First-principles data

When Nb interstitial in a-Ta40W35Si25 (relaxed from the largest voids, mean over sites) is calculated with r2SCAN meta-GGA (remark: a learned potential made the glass), the Bader charge of Nb (at the easiest hop's saddle) is 0.47 e, the Bader volume of Nb (at the easiest hop's saddle) is 15.4 Å³, the magnetic moment of Nb (at the easiest hop's saddle) is 0 μB and the distance from Nb to its nearest atom (at the easiest hop's saddle) is 2.52 Å.

We ran r2SCAN meta-GGA on Nb migration by the interstitial mechanism in Ta4N5 (space group I4/m) and found that its Bader charge of Nb (in the lowest state) is 1.58 e, its magnetic moment of Nb (in the lowest state) is 0 μB, its relaxation volume (in the lowest state) is 7.1 Å³ and its shortest Nb-N distance (in the lowest state) is 2.21 Å.

When Nb on Zr's site in amorphous ZrB2 (mean over sites) is calculated with r2SCAN meta-GGA (remark: a learned potential made the glass), the Bader charge of Nb is 1.13 e, the Bader volume of Nb is 14.7 Å³, the magnetic moment of Nb is 0 μB and the distance from Nb to its nearest atom is 2.34 Å.

When Nb on Mo's site next to O on S's site in 2H-MoS2 (space group P63/mmc) (2H polytype, at the measured lattice, charge -1, atom: Nb with 1 O at 2.08 Å and 5 S at 2.44 to 2.45 Å, part of the defect) is calculated with r2SCAN meta-GGA, the Bader charge of Nb (ground state) is 1.75 e.